{"formula": "PuRhInO6", "sg": "P-31c, no. 163", "xc": "r2SCAN", "n-type DOS effective mass [m_0]": 31, "Nc at 300 K [cm⁻³]": 4.3e+21, "gap to the next-higher conduction band in the same spin channel [eV]": 0.00, "effective hole mass [m_0]": 5.9, "density of states effective mass of holes [m_0]": 6.1, "effective valence band density of states (300 K) [cm⁻³]": 3.7e+20}
{"formula": "LaNaPo2", "sg": "R-3m, no. 166", "xc": "r²SCAN+rVV10", "n-type DOS effective mass [m_0]": 1.3, "Nc at 300 K [cm⁻³]": 3.7e+19, "gap to the next-higher conduction band [eV]": 0.86, "effective hole mass [m_0]": 0.85, "density of states effective mass of holes [m_0]": 2.3, "effective valence band density of states (300 K) [cm⁻³]": 8.8e+19}